Simulation summary

* Tl3CrO4 (space group #4): r2SCAN+U ρ 7.17 g/cm3, ΔE vs. competing phases 11 meV atom⁻¹
* B2 sodium chloride: PBE ρ 2.25 g/cm3, ΔE vs. competing phases 155 meV atom⁻¹, E_coh 2.95 eV atom⁻¹; vs experiment: NaCl (face-centred cubic, Fm-3m): density = 2.16 g/cm³; NaCl (rock-salt, Fm-3m): cohesive energy = 3.2 eV per atom (relative to neutral atoms, per NaCl formula unit)
* Sr7Hg4Cd3 (space group #123): r²SCAN ρ 6.49 g/cm3, ΔE vs. competing phases -1 meV atom⁻¹, E_coh 1.74 eV atom⁻¹, D(E_F) 0.64 per eV per atom
* KNa3Mg4F12 (space group #204): r²SCAN ρ 3.11 g/cm3, E_coh 4.60 eV atom⁻¹
* MgCu4As2 (space group #166): r²SCAN ρ 6.88 g/cm3, ΔE vs. competing phases 67 meV atom⁻¹, E_coh 3.42 eV atom⁻¹, D(E_F) 0.21 per eV per atom
* PdPtBe2 (space group #4): r²SCAN ρ 11.38 g/cm3, ΔE vs. competing phases 121 meV atom⁻¹, E_coh 4.92 eV atom⁻¹, D(E_F) 0.31 per eV per atom
* NaCu3O4 (space group #223): r²SCAN ρ 5.84 g/cm3, E_coh 3.94 eV atom⁻¹, D(E_F) 0.292 per eV per atom
* MgTiB2H2 (space group #160): PBE ρ 3.17 g/cm3, ΔE vs. competing phases 205 meV atom⁻¹, E_coh 4.39 eV atom⁻¹, D(E_F) 0.14 per eV per atom